Calculated properties

* silylation channel of the gas-phase MoF6 + SiH4 reaction leading to Mo(SiH3)F5 + HF: r²SCAN-D4//ωB97X-D3(BJ) (remark: not checked against measurements) reaction enthalpy at 298 K 115.3 kJ/mol
* amorphous SiO2 of ordinary density, built by bond switching, one N2 molecule, at one cell's bottleneck, in a ring of 7 Si and 7 O atoms, centred 2.38 Å from the nearest atom of the undisturbed glass, closest contact N to O 2.55 Å, at the transition state: r²SCAN+rVV10 (remark: the glass is a bond-switching model) harmonic wavenumber of the guest with the glass held still (highest mode) 2490 cm-1, harmonic wavenumber of the guest with the glass held still (2nd highest mode) 260 cm-1, harmonic wavenumber of the guest with the glass held still (3rd highest mode) 220 cm-1, harmonic wavenumber of the guest with the glass held still (4th highest mode) 210 cm-1, harmonic wavenumber of the guest with the glass held still (5th highest mode) 180 cm-1
* 4H-carborundum (space group P6_3mc, no. 186), (N_i + C_i) complex, 4H polytype, charge -1, C1 symmetry, local vibrational mode: the 7th highest of 7, mostly of atoms other than the defect's N and C, in a phonon gap: DFT-r2SCAN (remark: its lab check passed, but had no case like this) isotope shift of the harmonic wavenumber (¹³C in place of ¹²C at the defect's C) -1.3 cm-1, isotope shift of the harmonic wavenumber (¹³C in place of ¹²C at a nearby C) -13.0 cm-1
* amorphous InGaZnO4 of low density (4.75 g/cm³), In atom (bonded to 5 O; 3.53 Å from the defect) at interstitial H (charge +1; as a hydroxyl; nearest metals In at 2.6 Å, In at 2.6 Å, Ga at 2.8 Å, Zn at 3.4 Å and In at 3.5 Å): LAK on r²SCAN geometries (remark: such values missed their lab check, which had only other elements; a learned potential made the glass) quadrupole coupling C_Q of ¹¹⁵In -311 MHz
* the gas-phase dissociative electron attachment e⁻ + WCl5(NEtMe) → WCl4(NEtMe) + Cl⁻: PBE0-D3(BJ)//ωB97X-D3(BJ) (remark: not checked against measurements) thermochemical threshold energy at 0 K -1.26 eV
* gaseous SnMe3(OSiMe3)⁻, doublet, anion of: trimethyl(trimethylsiloxo)tin: ωB97X-D3(BJ) (remark: the ion is at best metastable) Hirshfeld charge on the Sn atom 0.34 e, least positive Hirshfeld charge on one methyl ligand -0.29 e, most positive Hirshfeld charge on one methyl ligand -0.24 e, Hirshfeld charge on the trimethylsiloxo ligand -0.58 e, Hirshfeld spin population on the Sn atom 0.52, lowest Hirshfeld spin population on one methyl ligand 0.03
* clean Cu(111), S atom (bonded to H and C, and to Cu of the surface) of intact adsorbed MeSH, coverage 1.14 per nm²: RPBE ΔSCF on r²SCAN+rVV10 geometries (remark: its lab check passed, but had no case like this) core-level S 2p3/2 binding energy (from the Fermi level, calibrated to one measured line) 163.76 eV
* Si-doped m-Hf0.5Zr0.5O2 (P21/c), 6.25 cat% Si, clamped to the polar phase's (111) plane at -2% biaxial strain, in its own lowest orientation, one quasi-random Hf15Zr15Si2O64 cell: DFT (LDA) (remark: not checked against measurements; the monoclinic phase is strongly distorted) shortest edge of the pseudocubic cell 4.971 Å, middle edge of the pseudocubic cell 5.098 Å, longest edge of the pseudocubic cell 5.297 Å
* bond-breaking step that turns adsorbed Ir(CH2CHCH2) into adsorbed Ir(CH2CHCH) plus hydrogen adatom on Al/Ir-terminated IrAl(110): r²SCAN+rVV10//rev-vdW-DF2 (remark: the same calculation in rev-vdW-DF2 missed its lab check) activation barrier from the adsorbed reactant 0.72 eV
* electron-impact ion-pair formation from gas-phase FeF2(CO) producing FeF2⁻ and CO⁺: PBE0-D3(BJ)//ωB97X-D3(BJ) (remark: not checked against measurements) thermochemical threshold energy at 0 K 13.10 eV
* freestanding ZrO2 membrane with (001) faces and 6 cation layers, derived from the tetragonal P42/nmc polymorph, indexed on a 3.6 × 3.6 × 5.2 Å cell, with 2 HF taken up on each face per 26 Å² cell: PBEsol on r²SCAN+rVV10 geometries (remark: not checked against measurements; it may have no barrier to the lower form; only metastable) surface energy (mean of both faces, relative to the crystal and free HF at 0 K) -0.54 J/m², energy relative to the bulk monoclinic (P21/c) phase and free HF at 0 K -65.0 meV per cation, energy change from the bare film (per HF taken up, negative if favorable) -1.523 eV
* saturated AlN(10-10) with one Al–NH2 bond per topmost Al and one N–H bond per topmost N, band of the N-C stretch of CH3 bonded to N (the 3rd highest in wavenumber of 3 such; 2 modes per cell) at the reacting site after the step N-H* + Hf(NEtMe)4 → N-Hf(NEtMe)3* + HNEtMe, 0.9 nm² cell: r²SCAN+rVV10 (remark: noisy force constants; the product may have lower forms) harmonic wavenumber of the band's lowest mode 986 cm-1, harmonic wavenumber of the band's highest mode 1002 cm-1
* Si+Ti co-substituted ZrO2 with the tetragonal P42/nmc structure (cation-site fractions: 6.25% Si, 6.25% Ti), stress-free, one quasi-random Zr28Si2Ti2O64 cell: DFT (LDA) (remark: not checked against measurements) shortest edge of the pseudocubic cell 4.992 Å, middle edge of the pseudocubic cell 5.008 Å, longest edge of the pseudocubic cell 5.133 Å
* adsorbate-free β-Si3N4(0001), etch step *NH2 + *NH → *N + NH3(g) (NH3 forming from NH2 and a neighbouring NH; once the site has reacted with 3 HCl), 1.50 nm² cell: ωB97M-V//r²SCAN+rVV10 (remark: not checked against measurements; the initial surface may have a lower form; the surface is metastable, as it has a lower form) activation barrier 1.11 eV, reverse barrier (from the adsorbed products) 1.47 eV, overall barrier (largest rise from any state to a later one, desorption included) 2.13 eV
* amorphous oxide of In and Ga in the atomic ratio 1:5, O atom (bonded to 3 Ga; 3.04 Å from the defect) at an O vacancy holding two H (charge +2; as one H on metal and a hydroxyl; the missing O was bonded to 3 Ga; nearest metals Ga at 2.0 Å, Ga at 2.2 Å, Ga at 2.6 Å, Ga at 3.2 Å and Ga at 3.4 Å): HSE06 on r²SCAN geometries (remark: such values missed their lab check; a learned potential made the glass) quadrupole coupling C_Q of ¹⁷O 5.50 MHz
* the gas-phase ion-pair formation e⁻ + Ni(PF3) → Ni⁺ + PF3⁻ + e⁻: ωB97M-V//ωB97X-D3(BJ) (remark: not checked against measurements; unsure, as CCSD(T) disagrees) thermochemical threshold energy at 0 K 9.01 eV
* gaseous P(SH)3⁻, doublet, in loosely held pieces, anion of: tris(sulfanyl)phosphine: ωB97X-D3(BJ) zero-point energy 0.775 eV, lowest harmonic wavenumber 48 cm-1, highest harmonic wavenumber 2737 cm-1
* amorphous indium gallium zinc oxide with an atomic ratio of In:Ga:Zn = 5:1:6, O atom (neighbours Ga at 2.02 Å (which has 4 O), Zn at 2.03 Å (4 O), In at 2.14 Å (5 O), In at 2.15 Å (5 O); 2.39 Å from the defect) at an O vacancy (charge 0; the missing O was bonded to 1 In, 1 Ga and 2 Zn; nearest metals Ga at 1.7 Å, In at 1.8 Å, Zn at 1.9 Å, Zn at 2.8 Å and Zn at 2.9 Å), 1 eV broadening, energy scale calibrated to ZnO's measured peak: r²SCAN with half a core hole (remark: not checked against measurements; a learned potential made the glass) peak cross-section of the O K-edge absorption (1st of 2 peaks) 1.16 Mb, peak cross-section of the O K-edge absorption (2nd of 2 peaks) 0.86 Mb
* wz-CoO(0001) with 5.7 bridging OH nm⁻², as a model of the native oxide on cobalt, reaction MoF6 → MoF5* + F*, 1.40 nm² cell: r²SCAN+rVV10 (remark: this method missed its lab check on barriers; a higher saddle may lie on the way; a lower path may exist; includes a rearrangement of the surface; other bonds change too; the saddle may be that of another motion) activation barrier (from the adsorbed state) 0.46 eV
* bare Ru(0001), C atom (bonded to 3 H and C) of intact adsorbed Pt(MeCp)Me3, coverage 0.99 per nm²: r²SCAN ΔSCF on r²SCAN+rVV10 geometries (remark: its lab check passed, but had no case like this; partly dissociated, with a bond stretched by over 18%; at best metastable, as a reacted form is lower) core-level C 1s binding energy (from the Fermi level, calibrated to one measured line) 285.00 eV
* gas-phase DEA reaction HOF + e⁻ → OF + H⁻: ωB97M-V//ωB97X-D3(BJ) (remark: not checked against measurements) thermochemical threshold energy at 0 K 3.38 eV
* amorphous oxide of In and Ga in the atomic ratio 1:2, In atom (neighbours O at 2.09, 2.09 and 2.28 Å; nearest metal Ga at 3.04 Å; 2.22 Å from the defect) with the most spin in its sphere at an O vacancy holding one H (charge 0; as H on metal; the missing O was bonded to 2 In and 1 Ga; nearest metals Ga at 1.8 Å, In at 2.2 Å, In at 2.3 Å, Ga at 3.0 Å and Ga at 3.4 Å): HSE06 on r²SCAN geometries (remark: a learned potential made the glass; this form is never the stable one in HSE06) net s spin on the atom (in its PAW sphere) 0.270 electrons, net p spin on the atom (in its PAW sphere) 0.095 electrons, net d spin on the atom (in its PAW sphere) 0.002 electrons
* the reaction TiHCl* → TiH* + Cl* on N/Ti-terminated TiN(100): r²SCAN+rVV10//rev-vdW-DF2 (remark: the same calculation in rev-vdW-DF2 missed its lab check) activation barrier from the adsorbed reactant 1.65 eV
* diamond cubic Si (space group Fd-3m), interstitial Ca, charge +1, spin 1/2, about C3v symmetry, nucleus: Si with 4 Si at 2.31 to 2.51 Å and 1 Ca at 2.55 Å, 2.55 Å from the atom with the most spin: DFT-HSE06 (remark: probably depends on the cell's size; the isotropic part lacks core polarization) principal ²⁹Si hyperfine value (smallest in size) -116 MHz, principal ²⁹Si hyperfine value (middle in size) -116 MHz, principal ²⁹Si hyperfine value (largest in size) -123 MHz